Calculated properties

With HSE06, we obtain for Cu2ZnB2O6 (P21/c) (remark: without scattering by spins) a mean lattice contribution to the thermal conductivity at 300 K with all elements monoisotopic (Boltzmann equation, HSE06) of 2.44 W m-1 K-1 and a lattice thermal conductivity (LTC) along the highest-LTC direction, HSE06-BTE, 300 K of 3.76 W m-1 K-1.